Calculated properties

Compound & Symmetry & Case & Functional & Remark & E$_f$ [eV] \\
\hline
Ga$_4$In$_4$S$_3$Se$_5$ & P3m1, trigonal & point defect V$_{Ga}^{0}$ (next to 1 In and 3 S), 48-atom supercell, referenced to the pure elements & HSE06+D3(BJ) & doubtful: it includes the strain energy of another functional's geometry & 3.0 \\
ScPdZn4 & F-43m & neutral Sc vacancy, 24-atom cell, from the pure elements & r2SCAN+SOC & - & 1.1 \\
Ge$_3$N$_8$Si$_2$Sn & C2/m, monoclinic & point defect V$_{Ge}^{0}$ (4-fold site), 28-atom supercell, referenced to the pure elements & AM05 & doubtful: it includes the strain energy of another functional's geometry & 7.8 \\
AsGa$_3$P$_2$ & Cc, monoclinic & point defect Cu$_{i}^{0}$, 36-atom supercell, referenced to the pure elements & WC & doubtful: it includes the strain energy of another functional's geometry & 2.0 \\
double perovskite La$_2$NiO$_6$Pt & - & point defect V$_{La}^{0}$, 40-atom supercell, referenced to the pure elements & DFT-PBEsol & - & 10.0 \\
CdPbS$_3$Sn & P3m1, trigonal & point defect Cd$_{Sn}^{0}$, 24-atom supercell, referenced to the pure elements & DFT-PBEsol & - & -0.1 \\
Au$_2$Ba$_5$Ga & I4/mcm, tetragonal & point defect V$_{Ga}^{0}$, 32-atom supercell, referenced to the pure elements & r2SCAN+D4+SOC & doubtful: it includes the strain energy of another functional's geometry & 1.1 \\
AgGaAl5 & P4/mmm & neutral Al interstitial, 28-atom cell, from the pure elements & DFT-r2SCAN & - & -0.1 \\
ordered MgBr$_{0.5}$I$_{1.5}$ & Pm, monoclinic & point defect O$_{i}^{0}$, 24-atom supercell, referenced to the pure elements & DFT (LDA) & doubtful: it includes the strain energy of another functional's geometry & -0.6 \\
AlPt$_6$Sc & P4/mmm, tetragonal & point defect B$_{i}^{0}$, 32-atom supercell, referenced to the pure elements & r2SCAN+SOC & doubtful: it includes the strain energy of another functional's geometry & -0.2 \\
Ge$_4$La$_2$Pd$_3$Ti & P$\bar{4}$m2, tetragonal & point defect V$_{Pd}^{0}$ (4-fold site), 30-atom supercell, referenced to the pure elements & DFT-r2SCAN & - & 2.7 \\
MnSn$_2$Zr$_6$ & P$\bar{6}$2m, hexagonal & point defect Mn$_{Sn}^{0}$, 27-atom supercell, referenced to the pure elements & LAK & doubtful: it includes the strain energy of another functional's geometry & 0.0 \\
Al$_3$As$_3$In$_2$P$_2$ & Cm, monoclinic & point defect V$_{P}^{0}$ (next to 2 Al and 2 In), 30-atom supercell, referenced to the pure elements & DFT-PBEsol & doubtful & 3.0 \\
CN$_2$Nb$_3$ & R32, rhombohedral & point defect V$_{Nb}^{0}$ (site 1 of 2), 48-atom supercell, referenced to the pure elements & DFT-r2SCAN & - & 3.4 \\
Mg$_3$Rh$_4$W & I4/mmm, tetragonal & point defect W$_{Rh}^{0}$, 32-atom supercell, referenced to the pure elements & DFT-PBEsol & - & 2.8 \\
AgIrSc$_2$ & Fm$\bar{3}$m, cubic & point defect Ag$_{Sc}^{0}$, 32-atom supercell, referenced to the pure elements & MACE-MPA-0 (machine-learned potential) & - & 1.3 \\
In$_2$MnO$_6$Sn & R3, rhombohedral & point defect V$_{Mn}^{0}$, 40-atom supercell, referenced to the pure elements & DFT-r2SCAN & - & 4.2 \\
MgRh$_3$Ti$_2$ & P4/mmm, tetragonal & point defect V$_{Rh}^{0}$ (next to 4 Mg, 6 Rh and 4 Ti), 24-atom supercell, referenced to the pure elements & r2SCAN+rVV10 & doubtful: it includes the strain energy of another functional's geometry & 2.5 \\
SSc$_2$ & P4/nmm, tetragonal & point defect O$_{i}^{0}$, S-rich environment, 24 atoms per supercell & DFT-HSE06 & doubtful: it includes the strain energy of another functional's geometry & -5.2 \\
AgGa$_2$La$_8$ & P$\bar{1}$, triclinic & point defect V$_{La}^{0}$ (8-fold site), 33-atom supercell, referenced to the pure elements & DFT-HSE06 & doubtful: it includes the strain energy of another functional's geometry & 0.3 \\
C$_4$Ta$_3$Zr & I4/mmm, tetragonal & point defect Zr$_{Ta}^{0}$ (site 2 of 2), 40-atom supercell, referenced to the pure elements & DFT-HSE06 & doubtful: it includes the strain energy of another functional's geometry & -0.9 \\
F$_6$NiZr & R$\bar{3}$, rhombohedral & point defect V$_{Zr}^{0}$, 32-atom supercell, referenced to the pure elements & DFT-PBEsol & doubtful: two programs disagree under PBEsol & 16.4 \\
Cr$_2$HfN$_5$Zr$_2$ & C2/m, monoclinic & point defect V$_{Zr}^{0}$, 30-atom supercell, referenced to the pure elements & r2SCAN-L & doubtful: it includes the strain energy of another functional's geometry & 1.9 \\
B1 uranium monoantimonide & - & point defect Sb$_{i}^{0}$, Sb-rich environment, 32 atoms per supercell & DFT-r2SCAN & doubtful: it includes the strain energy of another functional's geometry & 2.3 \\
Fe$_8$Mo$_3$Ru & P3m1, trigonal & point defect V$_{Fe}^{0}$ (site 2 of 4), 36-atom supercell, referenced to the pure elements & r2SCAN+rVV10 & doubtful: it includes the strain energy of another functional's geometry & 1.0 \\
Ti13Si3 & Pmm2 & neutral Si vacancy (site 1 of 3), 32-atom cell, Si-rich & DFT-HSE06 & doubtful: it includes the strain energy of another functional's geometry & 4.3 \\
CdO$_6$TeTi & P312, trigonal & point defect Cu$_{i}^{0}$, 27-atom supercell, referenced to the pure elements & DFT (LDA) & doubtful: it includes the strain energy of another functional's geometry & 0.9 \\
Cd$_3$S$_2$Se$_4$Zn$_3$ & P3m1, trigonal & point defect V$_{S}^{0}$ (next to 4 Cd), 48-atom supercell, referenced to the pure elements & r2SCAN+D4 & - & 3.1 \\
Cd$_3$S$_5$Se$_3$Zn$_5$ & Cm, monoclinic & point defect Cd$_{Zn}^{0}$ (site 3 of 5), 32-atom supercell, referenced to the pure elements & DFT-HSE06 & doubtful: it includes the strain energy of another functional's geometry & 0.4 \\
Ba$_2$Cu$_2$S$_5$Th & C2/m, monoclinic & point defect S$_{Cu}^{0}$, 30-atom supercell, referenced to the pure elements & MACE-MPA-0 (machine-learned potential) & - & 1.1 \\
Ir$_3$La$_2$NiP$_4$ & P$\bar{4}$m2, tetragonal & point defect V$_{P}^{0}$ (site 1 of 3), 40-atom supercell, referenced to the pure elements & vdW-DF2 & doubtful: it includes the strain energy of another functional's geometry & 0.4 \\
CdI$_4$S$_8$Sb$_6$ & P$\bar{1}$, triclinic & point defect Cd$_{I}^{0}$ (3-fold site), 38-atom supercell, referenced to the pure elements & DFT-HSE06 & doubtful: it includes the strain energy of another functional's geometry & 2.2 \\